DFT results

Within HSE06 hybrid DFT, TiRhAl2 in No. 187 (remark: doubtful: it includes the strain energy of another functional's geometry) is found to have a ΔH_f of -0.63 eV atom⁻¹.
Within DFT (PBEsol), K2SnNbO6 in No. 225 is found to have a ΔH_f of -2.05 eV atom⁻¹.
Within SCAN, NiPd3In4 in No. 229 (remark: doubtful: it includes the strain energy of another functional's geometry) is found to have a ΔH_f of -0.41 eV atom⁻¹.
Within DFT-LDA, BaAg2F8 in No. 97 (remark: doubtful: it includes the strain energy of another functional's geometry) is found to have a ΔH_f of -1.99 eV atom⁻¹.